Task: estimate the r2SCAN+rVV10 result for P42/nmc Hf0.75Zr0.25O2 containing 4.69% uncompensated V_O per O site (stress-free, Hf24Zr8O61 SQS supercell, one configuration) (remark: this method missed its lab check; functionals disagree widely).
Answer: mean static relative permittivity at constant strain 72.8, smallest principal value of εr^S (static) 17.8, second-largest principal static permittivity at constant strain 93.7 and maximum principal static dielectric constant, strain-clamped 107.1

Task: estimate the r²SCAN result for In2 Pt1 in #225 (remark: not checked against measurements).
Answer: Pt s contribution to the projected density of states at the Fermi level 3 %, Pt-p fraction of the projected DOS at the Fermi energy 4 %, percentage Pt d character of the projected density of states at the Fermi level 20 %, In s contribution to the projected density of states at the Fermi level 11 %, In-p fraction of the projected DOS at the Fermi energy 61 % and percentage In d character of the projected density of states at the Fermi level 1 %

Q: What does r2SCAN+rVV10 give for the band of the antisymmetric Si-C stretch of CH3 bonded to Si (mixed with the rock of CH3 bonded to Si; 2 modes per cell) at the reacting site after the step Si-H* + SiMe3(NMe2) → Si-SiMe3* + HNMe2 on 4H-SiC(0001) slab with one H adsorbed on every first-layer Si atom (lateral cell size 1.0 nm²) (remark: not checked against measurements; the product may have lower forms)?
A: The out-of-plane IR intensity per cell is 0.0 km/mol.

Q: What does optB88-vdW//rev-vdW-DF2 give for the reaction Ta((CH3)3CN)(N(CH3)2)3* → Ta(N(CH3)2)3* + (CH3)3CN* on Al-terminated Al3Ta(110) (remark: the same calculation in rev-vdW-DF2 missed its lab check)?
A: The energy barrier for the surface reaction from the adsorbed initial state is 1.51 eV and the ETS − E(gas-phase reactant) is -1.18 eV.

Task: estimate the r2SCAN+rVV10 result for a shorted capacitor of wurtzite Al0.75Y0.25N (0001) between Si-ended CoSi2(111) electrodes (8 cation planes thick, ordered alloy with zigzag chains of the rarer cation, fluorite-type CoSi2 strained to fit the film, abrupt single-domain model, at the interface that the polarization points toward) (remark: not checked against measurements; an electrode reconstructed).
Answer: surface density of contacts between the film's Y and the electrode's Si 10.7 per nm², d_min(Y_film–Si_electrode) 2.99 Å, interatomic distance averaged over Y(film)···Si(electrode) contacts 3.14 Å, surface density of contacts between the film's Y and the electrode's Co 8.1 per nm², d_min(Y_film–Co_electrode) 3.32 Å and interatomic distance averaged over Y(film)···Co(electrode) contacts 3.35 Å

Q: What does HSE06 on r2SCAN+rVV10 geometries give for the antipolar Pbca phase of Hf0.5Zr0.5O2 with Ca substituted on 3.12% of the cation sites and 1.56% of the O sites vacant for charge compensation (on a (111) polar-phase template at -3% epitaxial strain, in its own energetically favored orientation, one Zr16Hf15CaO63 quasirandom configuration) (remark: not checked against measurements)?
A: The film energy relative to the polar orthorhombic phase (Pca2_1) film is -19.4 meV per formula unit.

Task: estimate the PBEsol result for an isolated Rh adatom on Rh(111) with in-surface Bi at a concentration of 1/4 ML (remark: not checked against measurements; the added element's arrangement is assumed).
Answer: adatom migration barrier for hopping in the most favourable direction 0.596 eV and activation energy for adatom exchange with a surface atom 0.737 eV

Task: estimate the CCSD(T)//ωB97X-D3(BJ) result for the gas-phase DEA reaction RuCl(CO)3 + e⁻ → Ru(CO)3⁻ + Cl (remark: not checked against measurements).
Answer: 0 K thermochemical limit for the reaction 1.64 eV

Task: estimate the binary-encounter-Bethe (BEB) theory on Hartree-Fock orbitals with an ωB97M-V threshold result for gaseous B(OMe)3 (name: trimethoxyborane) (remark: not checked against measurements).
Answer: maximum total electron ionization cross section σ_max 14.2 Å² and electron energy at the ionization cross section maximum 86 eV

Task: estimate the PBEsol result for random substitution of titanium by aluminum in titanium in #194 (defect-to-lattice-site ratio 3.1:100).
Answer: d_min(Al–Al) 2.79 Å, d_min(Al–Ti) 2.79 Å and d_min(Ti–Ti) 2.78 Å

Q: What does r²SCAN give for the (22-47) twin boundary in TaN of WC structure type (remark: not checked against measurements; a lower structure may exist)?
A: The GBE (grain boundary energy) is 3.048 J m⁻² and the interfacial excess volume per unit area is 0.73 Å.

Q: What does r2SCAN-D4/SMD//B3LYP-D4 give for In-O bond breaking by OH⁻(aq) in In2O3 modeled as an In(OH)F(H2O)-OIn(OH)2(H2O) cluster (with 3 extra water molecules treated explicitly, 1 mol L⁻¹ etchant, via hydrolysis) (remark: this method missed its lab check; the change with temperature is unreliable; the metal has fewer neighbors than in many solids, so may react far more easily than its film; the metal may hold too few waters; ωB97M-V's barriers on metals are below measured ones; forms with a further bridge, which can be much lower, were left out)?
A: The base-10 logarithm of the per-bond Eyring rate in s⁻¹ at 80 °C and an etchant concentration of 1 mol L⁻¹ is 8.3.